DFT results

With TASK, we obtain for Sb at the Se position (site 1 of 4) in MoTaS2Se2 (space group P3m1, No. 156) (1 in every 12 substituted) a DOS near EF (about ±0.4 eV) of 0.474 states/eV per atom.
With GGA-PBEsol, we obtain for the neutral Ta vacancy in Ti-Ta-Nb-Ru compound Ti3Ta2NbRu6 (space group I4/mmm, No. 139) (24-atom host supercell) a DOS near EF (about ±0.4 eV) of 0.475 states/eV per atom.
Calculations on IrPb4 (space group P4/nbm) with r²SCAN yield a DOS near EF (about ±0.4 eV) of 0.460 states/eV per atom.
Calculations on the Rh-Ni-Zn compound Rh2NiZn3 (space group P-3m1, No. 164) with HSE yield a DOS near EF (about ±0.4 eV) of 0.298 states/eV per atom.
With GGA-PBEsol, we obtain for CsCl-type PbLi a DOS near EF (about ±0.4 eV) of 0.349 states/eV per atom.
With r²SCAN, we obtain for Pd3RuSiGe3 (space group Pm, No. 6) a DOS near EF (about ±0.4 eV) of 0.299 states/eV per atom and a mixing enthalpy with respect to Pm RuPd3Ge4 and Pm RuPd3Si4 of 9.601 meV atom⁻¹.
Calculations on cobalt aluminum silicide (Co2AlSi) (space group Fm-3m, No. 225) with HSE yield a DOS near EF (about ±0.4 eV) of 0.216 states/eV per atom, a degree of spin polarisation around EF of 23.13 % and a maximum site-projected spin moment of 0.935 μB.
With r2SCAN+SOC, we obtain for hafnium zirconium molybdenum nitride (HfZrMoN3) (space group P-6m2, No. 187) a DOS near EF (about ±0.4 eV) of 0.521 states/eV per atom.
With HSE, we obtain for a neutral Rh-on-Ir antisite in Mg4IrRhSn2 (space group P-6m2) (32-atom cell) a DOS near EF (about ±0.4 eV) of 0.327 states/eV per atom.
Calculations on the neutral Al vacancy in Ti-Cu-Al compound TiCu3Al2 (space group P63/mmc, No. 194) (48-atom host supercell) with GGA-PBEsol yield a DOS near EF (about ±0.4 eV) of 0.507 states/eV per atom.
With SOGGA, we obtain for H substituting for O (6-fold site) in SrCu2O3 (space group Pmmn) (1 in 24) a DOS near EF (about ±0.4 eV) of 0.309 states/eV per atom.
Calculations on the Mg-Co-Sn compound Mg6CoSn2 (space group P-62m, No. 189) with vdW-DF-cx yield a DOS near EF (about ±0.4 eV) of 0.505 states/eV per atom.
Calculations on WNbCN (space group Cm, No. 8) with r²SCAN yield a DOS near EF (about ±0.4 eV) of 0.167 states/eV per atom.
Calculations on Mg4IrRh3 (space group R-3m) with r²SCAN yield a DOS near EF (about ±0.4 eV) of 0.678 states/eV per atom.
Calculations on Ag at the Au position (next to 12 Au) in Pd-Au compound PdAu7 (space group Fm-3m, No. 225) (14.3% Ag-doped) with DFT-LDA yield a DOS near EF (about ±0.4 eV) of 0.322 states/eV per atom.
Calculations on the neutral C vacancy (site 2 of 4) in MoSi3C4 (space group P1, No. 1) (32-atom host supercell) with HSE (remark: doubtful: the cells may differ in a second way, such as a distortion that only some of them made, so their differences needn't come from the stated change) yield a DOS near EF (about ±0.4 eV) of 0.113 states/eV per atom.
Calculations on AlGa2N2As (space group P3m1, No. 156) with GGA-PBEsol yield a DOS near EF (about ±0.4 eV) of 0.143 states/eV per atom, an arithmetic mean of the Voigt and Reuss shear moduli of 51.23 GPa, a VRH Young's modulus of 134.5 GPa, an elastic stiffness constant C11 of 185.0 GPa, an elastic stiffness constant C12 of 67.31 GPa and an elastic stiffness constant C13 of 92.83 GPa.
Calculations on the Ca-Rh-Pt compound Ca2Rh3Pt (space group R-3m, No. 166) with rev-vdW-DF2 yield a DOS near EF (about ±0.4 eV) of 0.860 states/eV per atom.
With r²SCAN, we obtain for a neutral Co-on-Pu antisite in plutonium cobalt silicide (PuCo2Si2) (space group Fmmm, No. 69) (30-atom host supercell) a DOS near EF (about ±0.4 eV) of 0.727 states/eV per atom, a degree of spin polarisation around EF of 11.19 %, a net μ_spin per cell of 3.839 μB and a maximum site-projected spin moment of 4.889 μB.
With r²SCAN, we obtain for Mn at the Cr position (site 2 of 4) in Nb2Cr2C3Si (space group P3m1, No. 156) (25% Mn-doped) a DOS near EF (about ±0.4 eV) of 0.418 states/eV per atom, a degree of spin polarisation around EF of 21.77 %, a net μ_spin per cell of 9.367 μB and a maximum site-projected spin moment of 2.935 μB.
Calculations on Zn at the Co position (site 1 of 2) in Mn-Ru-Co compound Mn4RuCo3 (space group Pmmm, No. 47) (1 in every 12 substituted) with GGA-PBEsol yield a DOS near EF (about ±0.4 eV) of 0.899 states/eV per atom, a degree of spin polarisation around EF of 65.94 %, a net μ_spin per cell of 58.86 μB and a maximum site-projected spin moment of 2.775 μB.
Calculations on Ag6Al (space group R-3) with rVV10 yield a DOS near EF (about ±0.4 eV) of 0.281 states/eV per atom.
With HSE, we obtain for the Y-Pd-Au compound YPdAu4 (space group R3m, No. 160) a DOS near EF (about ±0.4 eV) of 0.367 states/eV per atom.
With r2SCAN+rVV10, we obtain for Zn substituting for Ni in MnPdNiAu (space group I-4m2) (1 in 8) (remark: doubtful) a DOS near EF (about ±0.4 eV) of 0.592 states/eV per atom, a degree of spin polarisation around EF of -6.36 %, a net μ_spin per cell of 0.464 μB and a maximum site-projected spin moment of 4.174 μB.